DFT results

half-Heusler CoZrAs by TASK -> directionally averaged hole effective mass (harmonic mean) 1.097 m_e
AlGaIn₃P₅ (space group Cm, monoclinic) by rev-vdW-DF2 -> directionally averaged hole effective mass (harmonic mean) 0.174 m_e
CsRbThSnS4 (space group P2/m) by r2SCAN+SOC -> directionally averaged hole effective mass (harmonic mean) 0.588 m_e
LiCsO (space group P4/nmm) by AK13 (remark: doubtful) -> directionally averaged hole effective mass (harmonic mean) 2.942 m_e
PdSrF$_{6}$ (space group Fm$\bar{3}$m) by PBEsol (remark: doubtful) -> directionally averaged hole effective mass (harmonic mean) 5.521 m_e
ZrAl$_{2}$MgO$_{6}$ (space group P$\bar{3}$m1) by TM (remark: doubtful) -> directionally averaged hole effective mass (harmonic mean) 1.951 m_e
K2Li3I5 (space group C2/m) by LDA -> directionally averaged hole effective mass (harmonic mean) 0.759 m_e, Voigt–Reuss–Hill shear modulus 6.51 GPa, VRH Young's modulus 17.49 GPa, polycrystalline Poisson's ratio ν (Hill average) 0.344, longitudinal sound speed in the polycrystalline material 2.652 km s⁻¹
Y$_{2}$TeH$_{4}$ (space group R$\bar{3}$m) by r2SCAN (remark: doubtful) -> directionally averaged hole effective mass (harmonic mean) 0.157 m_e
NaCaLaBr6 (space group P3) by TASK (remark: doubtful) -> directionally averaged hole effective mass (harmonic mean) 2.611 m_e
Ca2SiTe4 (space group I-42m) by GAM -> directionally averaged hole effective mass (harmonic mean) 1.726 m_e
YBO$_{2}$S (space group Cmc2$_{1}$) by LDA (remark: doubtful) -> directionally averaged hole effective mass (harmonic mean) 0.893 m_e
AlKC$_{2}$O$_{6}$ (space group R$\bar{3}$) by vdW-DF2 (remark: doubtful) -> directionally averaged hole effective mass (harmonic mean) 4.535 m_e
SnSi9 (space group Imm2) by MS-B86bl -> directionally averaged hole effective mass (harmonic mean) 0.290 m_e
Ra2SeF2 (space group I4/mmm) by HSE06 (remark: doubtful) -> directionally averaged hole effective mass (harmonic mean) 0.880 m_e
BaGaBi (space group P3m1) by mTASK -> directionally averaged hole effective mass (harmonic mean) 0.358 m_e
Rb$_{3}$KCl$_{4}$F$_{4}$ (space group Amm2) by r2SCAN (remark: doubtful) -> directionally averaged hole effective mass (harmonic mean) 3.521 m_e
CdMgGe$_{2}$P$_{3}$As (space group P1) by GLLB-SC -> directionally averaged hole effective mass (harmonic mean) 0.272 m_e
MgNaSb (space group F$\bar{4}$3m) by LDA -> directionally averaged hole effective mass (harmonic mean) 0.233 m_e, Voigt–Reuss–Hill shear modulus 22.85 GPa, VRH Young's modulus 56.90 GPa, C$_{11}$ 66.51 GPa, C$_{12}$ 22.55 GPa
Zn$_{4}$CaS$_{4}$Se (space group R3m) by PBEsol -> directionally averaged hole effective mass (harmonic mean) 0.414 m_e
ZnSc4As4S (space group R3m) by AM05 -> directionally averaged hole effective mass (harmonic mean) 2.144 m_e
InNaRb$_{2}$Br$_{4}$ (space group P2/m) by LDA (remark: doubtful) -> directionally averaged hole effective mass (harmonic mean) 1.246 m_e
SnZn$_{4}$GeO$_{8}$ (space group C2/m) by r2SCAN+D3(BJ) (remark: doubtful) -> directionally averaged hole effective mass (harmonic mean) 1.223 m_e
Zn$_{2}$BeS$_{3}$ (space group P3m1) by PBEsol -> directionally averaged hole effective mass (harmonic mean) 0.432 m_e, Voigt–Reuss–Hill shear modulus 40.17 GPa, VRH Young's modulus 104.0 GPa, C$_{11}$ 141.3 GPa, C$_{12}$ 55.70 GPa
Hg2InAlBr4 (space group Cm) by r2SCAN -> directionally averaged hole effective mass (harmonic mean) 0.306 m_e, Voigt–Reuss–Hill shear modulus 3.78 GPa, VRH Young's modulus 9.97 GPa, polycrystalline Poisson's ratio ν (Hill average) 0.320, longitudinal sound speed in the polycrystalline material 1.661 km s⁻¹